Computed values

According to r2SCAN meta-GGA, Nb3Ru [Fm-3m] has an electronic DOS at the Fermi energy of 0.57 per eV per atom.
According to r2SCAN meta-GGA, Hf3Ni7 [#2] has an electronic DOS at the Fermi energy of 0.60 per eV per atom.
At the r2SCAN meta-GGA level, CaY2Cu2Al7 [#166] shows an electronic DOS at the Fermi energy of 0.38 per eV per atom.
At the r2SCAN meta-GGA level, Er5Ru19P12 [P-62m] shows an electronic DOS at the Fermi energy of 0.41 per eV per atom.
According to r2SCAN meta-GGA, SrPtZn2 [#160] has an electronic DOS at the Fermi energy of 0.47 per eV per atom.
According to r2SCAN meta-GGA, Ba8CuSi16 [#6] has an electronic DOS at the Fermi energy of 0.16 per eV per atom.
According to r2SCAN meta-GGA, Mg3Rh2Ag [#65] has an electronic DOS at the Fermi energy of 0.19 per eV per atom.
According to r2SCAN meta-GGA, GdZrAu2Ga2 [#187] has an electronic DOS at the Fermi energy of 0.42 per eV per atom.
According to r2SCAN meta-GGA, Ti2W [P21/m] has an electronic DOS at the Fermi energy of 1.19 per eV per atom.
According to r2SCAN meta-GGA, Ti6Co5Pt [Immm] has an electronic DOS at the Fermi energy of 0.68 per eV per atom.
At the r2SCAN meta-GGA level, La2AuIn [#123] shows an electronic DOS at the Fermi energy of 0.78 per eV per atom.
According to r2SCAN+rVV10, CaLa2ZrAs4 [P2/m] has an electronic DOS at the Fermi energy of 0.12 per eV per atom.